First-principles data

r2SCAN+rVV10 gives the reaction [C6H13F3NSi]* + Hf(NMe2)4 → NMe2* + [C6H13F3NSi]Hf(NMe2)3* (Hf(NMe2)4 = tetrakis(dimethylamido)hafnium) at a full inhibitor layer of (dimethylamino)dimethyl(3,3,3-trifluoropropyl)silane (bound by SiMe2(C2H4CF3)(NMe2) → SiC6H13NF3* + CH3*; 1.3 per nm²) on clean (110) surface of tungsten (1.48 nm² cell) (remark: an unconfirmed saddle; the reference layer relaxed to a lower form) a net Bader charge of the reacting W atom at the TS of 0.30 e and a net Bader charge of the reacting Hf atom at the TS of 2.41 e.